DFT results

Crystal; Symmetry; Case; observed; Theory; Remark; Result
cation-codoped polar orthorhombic ZrO2 containing Sc (6.25% of cation sites) and V (6.25% of cation sites); -; zero stress, one Zr28Sc2V2O64 special quasirandom structure (SQS); -; r2SCAN+rVV10; -; "mean Bader charge of Sc 2.14 e; mean Bader charge of Zr 2.69 e; mean Bader charge of V 2.36 e; mean Bader charge of O -1.32 e"
O⁻ formation from gaseous ScO(OH) by electron-induced ion-pair dissociation, leaving Sc(OH)⁺; -; -; -; CCSD(T)//ωB97X-D3(BJ); not checked against measurements; thermochemical threshold energy at 0 K 11.72 eV
initially bare wurtzite ZnO(10-10) after replacing 3.0 O per nm² by 2 Cl apiece; -; removal of one surface atom as ZnCl2(g), 1.34 nm^2 surface supercell; -; HSE06//r2SCAN+rVV10; "not checked against measurements; a rebuilt layer, which a real surface needn't reach; an upper bound"; removal energy (at the easiest site found, with any ligands taken from the surface) 2.01 eV
α-cristobalite SiO2(101) with 2.4 OSiMe3 and 2.4 OH per nm²; -; "C atom (in C2H4O2; bonded to 3 H and C) of reacted acetic acid (turned into C3H7O2 (with CH3 from the slab, on Si)), coverage 0.61 per nm²"; -; PBEsol ΔSCF on r2SCAN+rVV10 geometries; "its lab check passed, but had no case like this; one of several forms of this termination; other products may be lower"; core-level C 1s binding energy (from the vacuum level of the adsorbate-free surface, calibrated to one measured line) 289.82 eV
hydroxylated (-111) face of monoclinic-phase HfO2 bearing 2.3 terminal and 2.3 bridging OH groups per square nanometer; -; "surface O atom (bonded to 3 Hf, and to Si of the adsorbate; 1.0 Å below the adsorbate-free surface's top heavy atom) beside reacted SiCl4 (split into Cl3Si (on Hf and O) and Cl (on Hf)), θ = 0.76 nm⁻²"; -; r2SCAN ΔSCF on r2SCAN+rVV10 geometries; "its lab check passed, but had no case like this; other products may be lower"; "core-level O 1s binding energy (from the vacuum level of the adsorbate-free surface, calibrated to one measured line) 536.18 eV; core-level O 1s binding-energy shift (relative to the substrate's own line) 0.98 eV; initial-state part of the O 1s shift (relative to the substrate's own line) 0.61 eV; final-state (screening) part of the O 1s shift (relative to the substrate's own line) 0.37 eV"
polar orthorhombic (Pca21) HfO2 with Al on 12.5% of the cation sites and compensating vacancies on 3.12% of the O sites, with the dopants filling adjacent cation planes in turn, normal to the polar phase's b axis; -; stress-free, Hf28Al4O62 cell, uniform polarization reversal with the polar and spacer layers swapping roles; -; DFT (r2SCAN); "the same calculation in r2SCAN+rVV10 missed its lab check; includes an atom's hop to another site; another path to the same state is lower; real films switch at far lower fields"; "intrinsic coercive field from the path's steepest slope (forward) 10.9 MV/cm; intrinsic coercive field from the path's steepest slope (backward) 11.1 MV/cm"
the reaction Ru(EtCp)(dmpd)* → Ru(dmpd)* + (EtCp)* on Ru(0001) precovered with 7.5 O per nm²; -; 1.59 nm² cell, dmpd: 2,4-dimethylpentadienyl; -; optB88-vdW//rev-vdW-DF2; "the same calculation in rev-vdW-DF2 missed its lab check on clean surfaces' barriers; any barrier to entering the layer is left out; DFT didn't follow the whole path"; energy of the transition state relative to the gas-phase reactant -0.26 eV
bare C54-phase TiSi2(001); -; "HfCl4 adsorbed on a full inhibitor layer of butanal (bound by butanal → C4H7O* + H*; 3.8 per nm²), simulation cell cross-section 1.57 nm²"; -; transition-state theory on optB88-vdW//r2SCAN+rVV10; "not checked against measurements; the inhibitors move aside, over an unknown barrier; the slab has a lower form; with estimated vibrations"; "Arrhenius activation energy of molecular desorption (250 °C) 1.50 eV; log10 of the rate constant of molecular desorption in s⁻¹ (150 °C) -0.2; log10 of the rate constant of molecular desorption in s⁻¹ (250 °C) 3.2; log10 of the rate constant of molecular desorption in s⁻¹ (350 °C) 5.5"
freestanding (110)-oriented tetragonal Hf0.5Zr0.5O2 (P42/nmc) thin film with a thickness of 6 cation layers; -; cations ordered in alternating Hf and Zr planes, 1 HF added to each face of the 26 Å² surface cell, Miller indices for a 3.6 × 3.6 × 5.2 Å cell; -; one-shot HSE06 on r2SCAN+rVV10 orbitals and geometries; "not checked against measurements; it may have no barrier to the lower form; only metastable"; "surface energy (mean of both faces, relative to the crystal and free HF at 0 K) 0.47 J/m2; energy relative to the bulk monoclinic (P21/c) phase and free HF at 0 K 255.1 meV per cation; energy change from the bare film (per HF taken up, negative if favorable) -2.192 eV"
polar orthorhombic (Pca21) ZrO2 with Ge on 6.25% of the cation sites; -; (001) film at -3% biaxial strain, one quasi-random Zr30Ge2O64 cell, uniform polarization reversal with the polar and spacer layers swapping roles; -; r2SCAN+rVV10; "this method missed its lab check; real films switch at far lower fields"; "intrinsic coercive field from the path's steepest slope (forward) 7.7 MV/cm; intrinsic coercive field from the path's steepest slope (backward) 7.7 MV/cm"
[Cu(NH3)5]²⁺ complex in water; -; square pyramidal, doublet; -; B3LYP-D4/C-PCM with no outer waters; -; highest harmonic wavenumber 3573 cm-1
Si(111) with one F on each top Si atom; -; etch step (*Si)3Si• + NF3(g) → (*Si)3SiF + NF2(g) (the dangling bond taking F from NF3), 1.15 nm^2 surface supercell; -; RPBE//r2SCAN+rVV10; not checked against measurements; "adsorption energy before reaction (negative if bound) 0.19 eV; reaction energy (from the separated reactants to the separated products) -2.90 eV; reaction energy (from the separated reactants to the adsorbed products, before desorption) -2.78 eV; desorption energy of the gaseous product -0.11 eV"
Mg/Ge co-substituted wurtzite AlN with cation-site fractions of 25% Mg and 25% Ge; -; single-domain, fully relaxed Al24Mg12Ge12N48 supercell, one special quasi-random structure; -; DFT-PBEsol; the same calculation in r2SCAN+rVV10 missed its lab check; "piezoelectric constant d33 6.0 pm/V; piezoelectric constant d31 -2.6 pm/V; piezoelectric constant d15 -3.7 pm/V; piezoelectric constant d33,f of a clamped film (along c) 4.33 pm/V"
Si dangling bond (backed by three O) near the interface of nitrided SiO2 on Si0.75Ge0.25(110) strained to Si; -; 6.1 Å into the a-SiO2 from interface 1; -; hybrid DFT (HSE06); "one site in one model; one charge is only metastable; this method missed its lab check"; "vertical level above valence band of Si0.75Ge0.25 (charge -1 to 0) 0.59 eV; relaxation energy after the vertical transition (charge -1 to 0) 1.25 eV; mass-weighted displacement ΔQ between the charge states (0/-1) 1.9 amu^½ Å"
bare W(110); -; "reaction Hf(NO3)4 → HfN4O12* (with its ring open) at a full inhibitor layer of bis(dimethylamino)dimethylsilane (bound by SiMe2(NMe2)2 → SiC4H12N* + C2H6N*; 1.3 per nm²), less one molecule per cell,, 1.48 nm² cell"; -; r2SCAN+rVV10; "not checked against measurements; a product has no bond to the surface, and might desorb; other bonds change too"; reaction energy (from the separated reactants to the adsorbed products) -19.16 eV
amorphous In-Ga-Zn-O (In:Ga:Zn = 2:2:1); -; "O atom (bonded to 1 In, 2 Ga and 1 Zn; 3.24 Å from the defect) at interstitial H (charge -1; as H on metal; nearest metals In at 1.9 Å, In at 2.0 Å, In at 2.8 Å, In at 3.1 Å and In at 3.4 Å)"; -; DFT (r2SCAN); "such values missed their lab check; a learned potential made the glass; usually not the lowest form at this charge"; "quadrupole coupling C_Q of ¹⁷O 1.17 MHz; field-gradient asymmetry η 0.69"
hydrogenated amorphous carbon (a-C:H) with 36% H (modelled as C96H54); -; one Xe atom, at one cell's lowest site, centred 2.94 Å from the nearest atom of the undisturbed glass, closest contact Xe to H 2.96 Å; -; r2SCAN+rVV10; "not checked against measurements; the glass is a bond-switching model"; "solution energy (from the free gas, negative if bound) -0.46 eV; zero-point correction to the solution energy 0.01 eV"
Nb; Im-3m; -; cohesive energy 721.3 kJ/mol (atomization enthalpy at 298 K); RPBE; -; cohesive energy 6.39 eV/atom
gas-phase ion-pair formation e⁻ + Si(OH)(OEt) → Si(OEt)⁺ + OH⁻ + e⁻; -; -; -; r2SCAN-D4//ωB97X-D3(BJ); not checked against measurements; thermochemical threshold energy at 0 K 9.79 eV
InGaZnO4 quenched into the amorphous state at 3 K ps⁻¹; -; "O atom (bonded to 3 In and 1 Zn; 2.67 Å from the defect) at interstitial H (charge -1; as H on metal; nearest metals In at 1.8 Å, Zn at 1.9 Å, Zn at 2.1 Å, Zn at 2.3 Å and In at 3.2 Å)"; -; DFT (r2SCAN); "not checked against measurements; a learned potential made the glass; usually not the lowest form at this charge; includes a lasting rearrangement of the glass; without the cell's charged background, about 0.2 eV higher per unit of positive charge; with the core hole its sign may differ"; "initial-state O 1s binding-energy shift (relative to its element's mean in the defect-free film) -0.13 eV; initial-state O 1s binding-energy shift (relative to the same atom without the defect) 0.10 eV"
amorphous In-Zn oxide (In:Zn = 2:1); -; "O vacancy holding one H (charge 0; as H on metal; the missing O was bonded to 2 In and 1 Zn; nearest metals In at 2.0 Å, In at 2.0 Å, Zn at 3.0 Å, Zn at 3.3 Å and In at 3.7 Å)"; -; hybrid DFT (HSE06); "not checked against measurements; a learned potential made the glass; it may ionize in a larger cell"; energy relative to the mean of the two neighbouring charge states (positive if this form is never stable) 0.67 eV
solid Co(tBu-amd)2; -; molecular crystal, space group Aea2, 2 formula units per primitive cell; -; rev-vdW-DF2; "this method missed its lab check on differences between like compounds; this functional's sublimation energies depend on the pseudopotentials"; "static sublimation energy (no vibrations) 127.8 kJ/mol; sublimation enthalpy at 298 K 121.9 kJ/mol; energy to separate the crystal into unrelaxed molecules 136.9 kJ/mol; energy change of a free molecule on relaxing from its shape in the crystal -9.2 kJ/mol"
a-Al2O3 with a surface OH coverage of 7.2 per nm²; -; "trimethylgallium adsorbed on a full inhibitor layer of aniline (bound by aniline + OH* → C6H6N* + H2O; 4.5 per nm²), simulation cell cross-section 1.11 nm²"; -; ωB97M-V//r2SCAN+rVV10; "not checked against measurements; one patch of a glass that a learned potential made; the slab has a lower form"; molecular adsorption energy (negative if bound) -0.46 eV
gas-phase dissociative ionization e⁻ + ZnMe(SiCl3) → ZnMe + SiCl3⁺ + 2 e⁻; -; -; -; B2GP-PLYP-D3(BJ)//ωB97X-D3(BJ); not checked against measurements; thermochemical threshold energy at 0 K 10.91 eV